{"compound": "rhombohedral FePtNi2", "space_group": "R-3m, no. 166", "system": "ε_[0001] = +1%, uniaxial", "method": "EAM (force field)", "E_strain [meV/atom]": 0.789, "uniaxial stress σ (positive in tension) [GPa]": 2.101}
{"compound": "trigonal CdHgSeTe", "space_group": "P3m1, no. 156", "system": "[0001]–[11-20] shear strain: +4.5%", "method": "Stillinger-Weber (force field)", "E_strain [meV/atom]": 3.461, "shear stress τ [GPa]": 0.792}
{"compound": "10H-ZnS", "system": "(0001) biaxial strain, ε = +0.5%", "method": "Stillinger-Weber (force field)", "E_strain [meV/atom]": 0.305, "average in-plane stress (tensile positive) [GPa]": 0.483}
{"compound": "tetragonal NiCu", "space_group": "I4_1/amd, no. 141", "system": "(001) biaxial strain, ε∥ = +2.25%, ε⊥ = 0", "method": "PBE", "remark": "doubtful", "E_strain [meV/atom]": 9.673, "average in-plane stress (tensile positive) [GPa]": 7.345}
{"compound": "tetragonal HfZr3O8", "space_group": "P-4m2, no. 115", "system": "(001) biaxial strain, ε = +3%", "method": "PBE", "E_strain [meV/atom]": 32.01, "average in-plane stress (tensile positive) [GPa]": 14.59}
{"compound": "orthorhombic BiIr2NbS8", "space_group": "Pmn2_1, no. 31", "system": "(001) biaxial strain, ε = +2%", "method": "PET-MAD-S 1.6+D3(BJ) (machine-learned potential)", "E_strain [meV/atom]": 7.857, "average in-plane stress (tensile positive) [GPa]": 2.997}
{"compound": "orthorhombic Ta6NbC7", "space_group": "Immm, no. 71", "system": "(001) biaxial strain, ε = -1%", "method": "MACE-MPA-0 (machine-learned potential)", "E_strain [meV/atom]": 5.046, "average in-plane stress (tensile positive) [GPa]": -7.328}
{"compound": "orthorhombic Cd3F2Br2Cl2", "space_group": "Fmmm, no. 69", "system": "ε = +2% along [010], all other strain components zero", "method": "revPBE+D3", "E_strain [meV/atom]": 1.452, "uniaxial stress σ (positive in tension) [GPa]": 0.755}
{"compound": "rhombohedral ScBi2GaO6", "space_group": "R-3, no. 148", "system": "(0001) biaxial strain, ε = -3%", "method": "MACE-MPA-0 (machine-learned potential)", "E_strain [meV/atom]": 21.93, "average in-plane stress (tensile positive) [GPa]": -9.094}
{"compound": "NiPtO4", "system": "isolated sheet, +1% in-plane biaxial strain", "method": "PBE", "E_strain [meV/atom]": 2.649, "average in-plane stress σ2D (+ tensile, − compressive) [N/m]": 1.619}
{"compound": "WSSe", "system": "isolated sheet, -1.6% in-plane biaxial strain", "method": "GFN1-xTB (tight binding)", "E_strain [meV/atom]": 6.567, "average in-plane stress σ2D (+ tensile, − compressive) [N/m]": -2.232}
{"compound": "rhombohedral Hf2Ti2C3N", "space_group": "R-3m, no. 166", "system": "ε_[0001] = -1.5%, uniaxial", "method": "PET-OMAD-S (machine-learned potential)", "E_strain [meV/atom]": 3.139, "uniaxial stress σ (positive in tension) [GPa]": -6.059}
{"compound": "cubic Cs2NaCoF6", "space_group": "Fm-3m, no. 225", "system": "ε_[111] = -1.5%, uniaxial", "method": "PET-OMat-S (machine-learned potential)", "E_strain [meV/atom]": 0.705, "uniaxial stress σ (positive in tension) [GPa]": -0.885}
{"compound": "Sb2STe2", "space_group": "C2/m", "system": "+1.5% shear strain between [010] and [100]", "method": "PET-OMat-S+D3(BJ) (machine-learned potential)", "E_strain [meV/atom]": 0.489, "shear stress τ [GPa]": 0.366}
{"compound": "rhombohedral Zn2HfSnO6", "space_group": "R3, no. 146", "system": "(11-20) biaxial strain, ε∥ = +1.6%, ε⊥ = 0", "method": "MACE-MPA-0 (machine-learned potential)", "E_strain [meV/atom]": 6.084, "average in-plane stress (tensile positive) [GPa]": 5.139}
{"compound": "tetragonal Sn5MgO6", "space_group": "P4mm, no. 99", "system": "(001) biaxial strain, ε∥ = +1.6%, ε⊥ = 0", "method": "LDA", "E_strain [meV/atom]": 5.186, "average in-plane stress (tensile positive) [GPa]": 2.977}
{"compound": "trigonal In6P3As2Sb", "space_group": "P3m1, no. 156", "system": "(0001) biaxial strain, ε = -1.5%", "method": "GFN1-xTB (tight binding)", "E_strain [meV/atom]": 3.725, "average in-plane stress (tensile positive) [GPa]": -1.432}
{"compound": "Ga4PAsSb2", "space_group": "Pm", "system": "+2.4% uniaxial strain along [100], other dimensions held", "method": "SevenNet-l3i5 (machine-learned potential)", "E_strain [meV/atom]": 3.445, "uniaxial stress σ (positive in tension) [GPa]": 1.774}
{"compound": "SnPtSe4", "system": "sheet, +2% biaxial strain in its plane", "method": "PBEsol", "E_strain [meV/atom]": 8.405, "average in-plane stress σ2D (+ tensile, − compressive) [N/m]": 1.619}
{"compound": "tetragonal NaZnAs", "space_group": "P4/nmm, no. 129", "system": "(001) biaxial strain, ε∥ = +2.25%, ε⊥ = 0", "method": "SevenNet-l3i5 (machine-learned potential)", "E_strain [meV/atom]": 5.428, "average in-plane stress (tensile positive) [GPa]": 1.768}
{"compound": "tetragonal Cu2ZnSnSe4", "space_group": "I-42m, no. 121", "system": "ε_[001] = -1%, uniaxial", "method": "PET-OMat-S (machine-learned potential)", "E_strain [meV/atom]": 0.293, "uniaxial stress σ (positive in tension) [GPa]": -0.389}
{"compound": "YAl3O6", "space_group": "R3", "system": "-3.6% uniaxial strain along [0001]", "method": "LDA", "E_strain [meV/atom]": 11.51, "uniaxial stress σ (positive in tension) [GPa]": -11.06}
{"compound": "tetragonal Pb2FeNbO6", "space_group": "P4/mmm, no. 123", "system": "(001) biaxial strain, ε∥ = +2.4%, ε⊥ = 0", "method": "CHGNet 0.3.0 (machine-learned potential)", "remark": "not the ground state", "E_strain [meV/atom]": 15.96, "average in-plane stress (tensile positive) [GPa]": 7.382}
{"compound": "Hf3ZrCN3", "space_group": "R3m", "system": "+1% uniaxial strain along [0001], other dimensions held", "method": "PET-OMat-S (machine-learned potential)", "E_strain [meV/atom]": 1.459, "uniaxial stress σ (positive in tension) [GPa]": 3.857}